Computed values

According to rev-vdW-DF2, the reaction RhCp(CO)2* → Rh(cyclo[CCHCHCHCH])(CO)2* + H* on Rh(211) precovered with 7.3 CO per nm² (simulation cell of 1.78 nm² in the surface plane) (remark: this method missed its lab check on clean surfaces' barriers; the barrier may be too high, as the path starts above the reactants' lowest state; the clean surface was searched harder than the layer) has an ETS(covered) − ETS(clean), both relative to the gas phase of 1.87 eV. At the RPBE//rev-vdW-DF2 level, the reaction MoO2(acac)2* + H* → MoO2(acac)* + Hacac* on Mo(321) precovered with 7.8 H per nm² (1.67 nm² cell, Hacac: acetylacetone (enol), acac: acetylacetonate) (remark: the barrier may be far too high, as the path may not begin at the reactant's lowest pose; the clean surface was searched harder than the layer; DFT didn't follow the whole path; the clean surface's cell may differ in width; the clean surface's value is doubtful; it binds differently on the clean surface) shows an ETS(covered) − ETS(clean), both relative to the gas phase of 0.88 eV. According to RPBE//rev-vdW-DF2, the dissociation of adsorbed (CH3)2NNH2 into adsorbed CH3N(CH2)NH2 and H on Ir(111) with 1.9 preadsorbed Cp ligands per nm² (simulation cell of 1.61 nm² in the surface plane) (remark: the layer has a lower arrangement that the search missed; the clean surface's cell may differ in width) has an ETS(covered) − ETS(clean), both relative to the gas phase of 0.72 eV. At the r2SCAN+rVV10//rev-vdW-DF2 level, the reaction Ru(C2H5)Cp(CO)2* → Ru(C2H5)Cp(CO)* + CO* on Ru(10-15) precovered with 8.9 O per nm² (simulation cell of 1.69 nm² in the surface plane) (remark: the same calculation in rev-vdW-DF2 missed its lab check on clean surfaces' barriers; the layer has a lower arrangement that the search missed; the barrier may be too high, as the path starts above the reactants' lowest state; the layer rearranges into a higher form than its reference, and a lower one may exist; the search may have missed a lower arrangement of the layer; it binds differently on the clean surface) shows an ETS(covered) − ETS(clean), both relative to the gas phase of 2.47 eV. At the optB88-vdW//rev-vdW-DF2 level, the reaction N(CH3)2* → CH3NCH2* + H* on Al-terminated Al3Ta(110) precovered with 8.6 O per nm² (1.4 nm² cell) (remark: the same calculation in rev-vdW-DF2 missed its lab check on clean surfaces' barriers; the layer has a lower arrangement that the search missed; the surface itself rearranges; counts from the reactant's rearranged layer; the search may have missed a lower arrangement of the layer) shows an ETS(covered) − ETS(clean), both relative to the gas phase of -0.42 eV. At the r2SCAN+rVV10//rev-vdW-DF2 level, the reaction Si2H6* → SiH3SiH2* + H* on Si-terminated C54-TiSi2(111) precovered with 3.9 (Cp) per nm² (simulation cell of 1.82 nm² in the surface plane) (remark: the same calculation in rev-vdW-DF2 missed its lab check on clean surfaces' barriers; the layer has a lower arrangement that the search missed; the saddle has no imaginary mode on a rigid slab; getting through the layer probably has a higher barrier; it binds differently on the clean surface; the clean surface's cell may differ in width) shows an ETS(covered) − ETS(clean), both relative to the gas phase of 0.95 eV. According to rev-vdW-DF2, the reaction SiH4* → SiH3* + H* on Si-terminated MnP-type RhSi(011) (axes b < a < c) precovered with 15.2 Si per nm² (1.58 nm² cell) (remark: this method missed its lab check on clean surfaces' barriers; it binds differently on the clean surface) has an ETS(covered) − ETS(clean), both relative to the gas phase of 0.72 eV. According to r2SCAN+rVV10//rev-vdW-DF2, the reaction Cu(acac)2* → Cu(CH3C(O)CHC(CH2)O)(acac)* + H* on Al-terminated θ-CuAl2(001) precovered with 16.4 H per nm² (1.83 nm² cell, acac: acetylacetonate) (remark: the same calculation in rev-vdW-DF2 missed its lab check on clean surfaces' barriers; the barrier may be too high, as the path starts above the reactants' lowest state; the surface itself rearranges; the layer rearranges into a higher form than its reference, and a lower one may exist; may include a further rebuilding of the surface; the clean surface was searched harder than the layer; it binds differently on the clean surface) has an ETS(covered) − ETS(clean), both relative to the gas phase of 0.99 eV. According to rev-vdW-DF2, SiH3N(CH3)2(ads) → SiH2N(CH3)2(ads) + H(ads) on Si-terminated TaSi2(10-12), CH3-precovered at 7.9 nm⁻² (simulation cell of 1.53 nm² in the surface plane) (remark: this method missed its lab check on clean surfaces' barriers; the layer has a lower arrangement that the search missed; the surface itself rearranges; it binds differently on the clean surface) has an ETS(covered) − ETS(clean), both relative to the gas phase of 1.91 eV. According to optB88-vdW//rev-vdW-DF2, the dissociation SiHCl3* → SiCl3* + H* on the mixed Ru/Si-terminated RuSi(110) surface (CsCl structure) precovered with 6.2 CO per nm² (simulation cell of 0.97 nm² in the surface plane) (remark: the same calculation in rev-vdW-DF2 missed its lab check on clean surfaces' barriers; the clean surface's value is doubtful; DFT didn't follow the whole path) has an ETS(covered) − ETS(clean), both relative to the gas phase of 0.17 eV. According to RPBE//rev-vdW-DF2, the reaction Al(N(CH3)2)* → Al* + N(CH3)2* on Al/Rh-terminated RhAl(110) precovered with 5.9 P per nm² (1.01 nm² cell) (remark: the barrier may be too high, as the path starts above the reactants' lowest state; the surface itself rearranges) has an ETS(covered) − ETS(clean), both relative to the gas phase of -0.42 eV. At the r2SCAN+rVV10//rev-vdW-DF2 level, the reaction Ni(CH2CHCH2)(Cp)* → Ni(CH2CHCH)(Cp)* + H* on Si-terminated NiSi2(111) precovered with 7.8 Cl per nm² (simulation cell of 1.15 nm² in the surface plane) (remark: the same calculation in rev-vdW-DF2 missed its lab check on clean surfaces' barriers; the surface itself rearranges; the layer rearranges into a higher form than its reference, and a lower one may exist; it binds differently on the clean surface) shows an ETS(covered) − ETS(clean), both relative to the gas phase of 2.10 eV. According to optB88-vdW//rev-vdW-DF2, the dissociation of adsorbed Si2H6 into adsorbed SiH3SiH2 and H on Br-covered, Si-terminated tetragonal MoSi2(112) (6.5 Br nm⁻²) (simulation cell of 1.24 nm² in the surface plane) (remark: the same calculation in rev-vdW-DF2 missed its lab check on clean surfaces' barriers; the layer has a lower arrangement that the search missed; the surface itself rearranges; it binds differently on the clean surface) has an ETS(covered) − ETS(clean), both relative to the gas phase of 0.50 eV. According to optB88-vdW//rev-vdW-DF2, SiH4* → SiH3* + H* on Co/Si-terminated CoSi(100) with 4.3 preadsorbed PF3 per nm² (simulation cell of 1.17 nm² in the surface plane) (remark: the same calculation in rev-vdW-DF2 missed its lab check on clean surfaces' barriers; the clean surface's value is doubtful) has an ETS(covered) − ETS(clean), both relative to the gas phase of 0.03 eV. At the optB88-vdW//rev-vdW-DF2 level, Al(C2H5)3* → Al(C2H5)2* + C2H5* on Cl-precovered (6.9 nm⁻²) Al/Sc-terminated Al3Sc(111) (simulation cell of 1.16 nm² in the surface plane) (remark: the same calculation in rev-vdW-DF2 missed its lab check on clean surfaces' barriers; the layer rearranges into a higher form than its reference, and a lower one may exist; it binds differently on the clean surface) shows an ETS(covered) − ETS(clean), both relative to the gas phase of 0.75 eV. At the rev-vdW-DF2 level, the reaction Si3H8* → SiH3SiH2SiH2* + H* on Ni/Si-terminated NiSi(111) precovered with 1.3 iPr-amd per nm² (1.54 nm² cell, iPr-amd: N,N'-diisopropylacetamidinate) (remark: this method missed its lab check on clean surfaces' barriers; getting through the layer probably has a higher barrier; the clean surface's cell may differ in width) shows an ETS(covered) − ETS(clean), both relative to the gas phase of 0.19 eV. At the optB88-vdW//rev-vdW-DF2 level, the reaction Si2Cl6* → SiCl2SiCl3* + Cl* on Si-terminated PtSi(011) (axes b < a < c) precovered with 3.8 PF3 per nm² (simulation cell of 1.58 nm² in the surface plane) (remark: the same calculation in rev-vdW-DF2 missed its lab check on clean surfaces' barriers; the layer has a lower arrangement that the search missed; the surface itself rearranges; DFT didn't follow the whole path; it binds differently on the clean surface) shows an ETS(covered) − ETS(clean), both relative to the gas phase of 0.22 eV.